DFT results

Task: estimate the PBEsol result for WTaAl<sub>6</sub> (space group C2/m, no. 12) (remark: without LO-TO splitting).
Answer: highest optical phonon frequency at Γ 371 cm⁻¹

Q: What does r2SCAN give for NbW<sub>3</sub> (space group Immm, no. 71) (under 4 GPa) (remark: without LO-TO splitting)?
A: The highest optical phonon frequency at Γ is 270 cm⁻¹.

Q: What does PBEsol give for AuInSn2 (space group P4mm) (remark: without LO-TO splitting)?
A: The highest optical phonon frequency at Γ is 118 cm⁻¹.

Q: What does r2SCAN give for CdHg<sub>3</sub>Zn<sub>4</sub>Se<sub>8</sub> (space group P3m1, no. 156) (remark: without LO-TO splitting)?
A: The highest optical phonon frequency at Γ is 235 cm⁻¹.

Q: What does HSE06 give for Zr<sub>2</sub>TaNbO<sub>8</sub>F<sub>2</sub> (space group P2, no. 3) (biaxially strained by +1.5% in the (001) plane) (remark: without LO-TO splitting)?
A: The highest optical phonon frequency at Γ is 920 cm⁻¹.

Q: What does PBEsol give for Sr<sub>4</sub>PbS<sub>5</sub> (space group I4/mmm, no. 139) (remark: without LO-TO splitting)?
A: The highest optical phonon frequency at Γ is 253 cm⁻¹.

Task: estimate the HSE06 result for NbAg2Au (space group I4/mmm) (remark: without LO-TO splitting).
Answer: highest optical phonon frequency at Γ 201 cm⁻¹

Q: What does PET-OMAD-S (machine-learned potential) give for NaBeSb (space group P-6m2, no. 187) (remark: without LO-TO splitting)?
A: The highest optical phonon frequency at Γ is 529 cm⁻¹.

Task: estimate the SevenNet-0 (machine-learned potential) result for HfPd6Zn (space group P4/mmm) (+1.5% biaxial strain in the (001) plane, other dimensions held) (remark: without LO-TO splitting).
Answer: highest optical phonon frequency at Γ 162 cm⁻¹

Q: What does HSE03 give for PtGe<sub>2</sub> (space group Fm-3m, no. 225) (lattice parameters set to PtSn<sub>2</sub> values) (remark: without LO-TO splitting)?
A: The highest optical phonon frequency at Γ is 81 cm⁻¹.

Q: What does r2SCAN give for HgHf<sub>2</sub>Ti (space group P4/mmm, no. 123) (lattice parameters set to MgHf<sub>2</sub>Ti values) (remark: without LO-TO splitting)?
A: The highest optical phonon frequency at Γ is 222 cm⁻¹.

Q: What does r2SCAN give for Ca<sub>6</sub>InGaO<sub>2</sub> (space group Fm-3m, no. 225) (remark: without LO-TO splitting)?
A: The highest optical phonon frequency at Γ is 336 cm⁻¹.

Task: estimate the PBEsol result for CuBi<sub>2</sub>MnO<sub>6</sub> (space group C2/m, no. 12) (remark: not the ground state; without LO-TO splitting).
Answer: highest optical phonon frequency at Γ 621 cm⁻¹

Q: What does PBEsol give for CsMg<sub>4</sub>As<sub>3</sub> (space group P4/mmm, no. 123) (remark: without LO-TO splitting)?
A: The highest optical phonon frequency at Γ is 307 cm⁻¹.

Task: estimate the PBEsol result for GaGeSb (space group R-3m, no. 166) (remark: without LO-TO splitting).
Answer: highest optical phonon frequency at Γ 248 cm⁻¹

Q: What does r2SCAN give for NaLi<sub>2</sub>MoF<sub>6</sub> (space group R-3, no. 148) (uniaxial strain ε = +3% along [0001]) (remark: without LO-TO splitting)?
A: The highest optical phonon frequency at Γ is 527 cm⁻¹.

Task: estimate the PBEsol result for HfRuTe (space group F-43m) (remark: without LO-TO splitting).
Answer: highest optical phonon frequency at Γ 210 cm⁻¹

Task: estimate the PBEsol result for K<sub>2</sub>AuBi (space group Cmcm, no. 63) (remark: without LO-TO splitting).
Answer: highest optical phonon frequency at Γ 155 cm⁻¹

Task: estimate the HSE06 result for Ag<sub>5</sub>Pd (space group R32, no. 155) (remark: without LO-TO splitting).
Answer: highest optical phonon frequency at Γ 168 cm⁻¹

Task: estimate the PBEsol result for R-Nb2O5 (space group C2/m) (-1% uniaxial strain along [001]) (remark: without LO-TO splitting).
Answer: highest optical phonon frequency at Γ 810 cm⁻¹
Measurements on unstrained Nb2O5 (N, C2/m) find a highest zone-centre phonon of 995 cm⁻¹ (298 K).

Task: estimate the PBEsol result for In<sub>4</sub>AsP<sub>3</sub> (space group Pm-3m, no. 221) (uniaxial strain ε = +2% along [110]) (remark: without LO-TO splitting).
Answer: highest optical phonon frequency at Γ 246 cm⁻¹

Q: What does r2SCAN give for Cs3CuF6 (space group P-1) (at 2 GPa) (remark: without LO-TO splitting)?
A: The highest optical phonon frequency at Γ is 513 cm⁻¹.

Q: What does HSE06 give for Cs<sub>4</sub>Au<sub>4</sub>Se<sub>2</sub>TeS (space group Imm2, no. 44) (remark: without LO-TO splitting)?
A: The highest optical phonon frequency at Γ is 327 cm⁻¹.

Q: What does PBEsol give for AgTi5 (space group P-6m2) (remark: without LO-TO splitting)?
A: The highest optical phonon frequency at Γ is 257 cm⁻¹.